compound; symmetry; case; functional; remark; electron work function [eV]
In4Ni2MgCa (010) surface; #38; 4.2 Å thick film; GGA-PBEsol; -; 3.5
NiTeS; -; neutral Ni monovacancy in a sheet, cell size N_atoms = 36; r²SCAN; doubtful; 4.5
Sc2LaNO2 (11-20) surface; #164; 4.8 Å thick film; HSE; -; 2.5
MoAs2 (110) surface; #12; 9.1 Å thick film; r²SCAN+SOC; -; 4.8
Al4AgNi3 (110) surface; #123; 8.1 Å thick film; LDA; -; 4.8
Sc4NS (010) surface; #12; 6.7 Å thick film; BEEF-vdW; -; 3.3
Ga3AuSc2 (11-20) surface; #156; 4.3 Å thick film; HSE; -; 4.2
Al3PtRu2 (100) surface; #65; 8.4 Å thick film; optPBE-vdW; -; 5.0
SrMg4Ga2; Cmmm; (100) surface, 9.0 Å film; r²SCAN; -; 3.3
Mo2WTa3 (101) surface; #123; 9.1 Å thick film; HSE; -; 3.8
Cu2PS4 (101) surface; #121; 13.8 Å thick film; HSE; -; 6.3
RhZrAs (10-10) surface; #189; 17.2 Å thick film; HSEsol; doubtful: the cell's symmetry or starting geometry may have kept it from a lower structure; 3.6
CoRhCaP2 (100) surface; #119; 5.8 Å thick film; r²SCAN; -; 4.2
MgYNi2Si2; P-3m1; (10-10) surface, 13.9 Å film; r²SCAN; -; 4.7
Cu3Ca2Ge (10-10) surface; #194; 4.6 Å thick film; r²SCAN; -; 2.7
Pd4RuTi3 (110) surface; #123; 11.2 Å thick film; r²SCAN; -; 4.4
Hf2MnRh; Fm-3m; (110) surface, 11.2 Å film; GGA-PBEsol; -; 4.3
WNbHf2C4 (010) surface; #12; 4.7 Å thick film; HSE; -; 3.8
MoBaF6; -; film with its surfaces parallel to the (11-20) planes, about 11 Å thick, orientation given in the ordered crystal's axes, with chlorine in place of the outermost fluorine; GGA-PBEsol; -; 5.7
Al2Ga2Co3 (0001) surface; #166; 12.8 Å thick film; BEEF-vdW; -; 4.9
Bi2In3Sr2 (110) surface; #12; 9.5 Å thick film; GGA-PBEsol; -; 3.3
AlAu (0001) surface; #193; 7.1 Å thick film; r²SCAN+SOC; -; 4.6
USiSe (100) surface; #139; 3.9 Å thick film; r²SCAN; -; 4.9
TaTi2Ge (110) surface; #123; 11.7 Å thick film; r²SCAN; -; 4.5